* 2Si+1Ga-backed N dangling-bond trap near Si₃N₄ on polar-face Al₀.₂₅Ga₀.₇₅N, a-Si₃N₄, 1.3 Å from interface 1 on metal-polar Al₀.₂₅Ga₀.₇₅N(0001): HSE (remark: one site in one model; the carrier is trapped on other atoms nearby; this method missed its lab check) 14N isotropic hyperfine interaction at the main spin-bearing atom, charge state 0 23.6 MHz
* Ga1 N1, complex formed by a manganese-on-gallium substitution and an aluminum-on-gallium substitution, charge 0, spin 2, about Cs symmetry, nucleus: N with 1 Al at 1.87 Å, 2 Ga at 1.94 Å and 1 Mn at 2.02 Å, 2.02 Å from the atom with the most spin: PBEsol on HSE06 geometries a_iso(¹⁴N) 2.21 MHz, axial part b of the ¹⁴N hyperfine interaction (A∥ = a_iso + 2b) 0.69 MHz, ¹⁴N nuclear quadrupole coupling constant -1.29 MHz, N↑ − N↓ in the atom's Voronoi cell 0.090 electrons
* hexagonal La₂O₃ (space group P3̄m1), complex formed by a lanthanum-site vacancy and a hafnium-on-lanthanum substitution, charge +1, spin 1/2, about C1 symmetry, nucleus: O with 1 O at 1.33 Å and 5 La at 2.75 to 2.95 Å, 1.33 Å from the atom with the most spin: DD-PBE0 on HSE06 geometries (remark: a lower, rearranged state exists) isotropic hyperfine parameter a for ¹⁷O -31.4 MHz, ¹⁷O anisotropic hfi parameter (A∥ − a)/2 -68.5 MHz, N↑ − N↓ in the atom's Voronoi cell 0.388 electrons
* clean monoclinic ZrO₂(001) surface, surface Zr atom (bonded to 5 O, and to O of the adsorbate; 0.9 Å below the adsorbate-free surface's top heavy atom) beside reacted MeOH (split into CH3O (on Zr) and H (on O)), coverage 0.93 × 10¹⁴ cm⁻²: HSE06 ΔSCF on r²SCAN+rVV10 geometries (remark: its lab check passed, but had no case like this; the surface is metastable, as it has a lower form; other products may be lower; less sure for a transition metal in a compound) binding energy offset of the zirconium 3d5/2 photoemission peak from the substrate's own peak 0.00 eV
* gas-phase dissociative ionization e⁻ + C5Me5H → C5Me5 + H⁺ + 2 e⁻, parent molecule: pentamethylcyclopentadiene: CCSD(T)//ωB97X-D3(BJ) thermochemical threshold at 0 K 16.98 eV
* hydroxylated m-HfO₂(1̄11) slab, 2.3 OH nm⁻² terminal and 2.3 OH nm⁻² bridging, one impact of a neutral 25 eV Ar atom, incident along the normal, aimed at a point 0.1 Å from the highest Hf atom, on a line that passes 1.78 Å from O 0.7 Å below the top and 0.10 Å from Hf 1.7 Å below the top, slab at 0 K, at the moment of the greatest force on the projectile: PBEsol on r²SCAN geometries (remark: not checked against measurements; one trajectory, not a mean) E_pot relative to the resting slab plus the isolated projectile 19.60 eV
* N₂O on Ru(0001) with 3.1 Me-amd nm⁻² preadsorbed, 1.59 nm² cell, Me-amd: N,N'-dimethylacetamidinate: rev-vdW-DF2 (remark: a rough estimate, and no saddle) E_barrier for adlayer penetration, from the gas phase 0.39 eV
* Al1 Rh1 (space group Pm3̄m), vacancy-mediated migration of zinc, substitutional on the Rh site, paired with V_Rh: r²SCAN (remark: not checked against measurements) binding energy of the solute–vacancy pair (positive values mean binding) 0.15 eV